At the DFT-HSE06 level, orthorhombic cesium barium telluride (Cs₂BaTe₂) in Ibam (on the lattice of Cs2PbTe2) shows a theoretical band gap of 3.04 eV.

At the DFT-PBEsol level, rhombohedral calcium gold phosphide (Ca₂Au₃P) in R3̄m shows a volume per atom of 19.7 Å3/atom.

According to DFT-r2SCAN, chalcopyrite As₂GeMg has a median optical transition energy E_med of 4.015 eV.

At the PET-OMat-S (machine-learned potential) level, AlMoIrRh in Pmmm shows a lowest optical-branch frequency at the BZ center (negative for an imaginary mode) of -74.88 1/cm.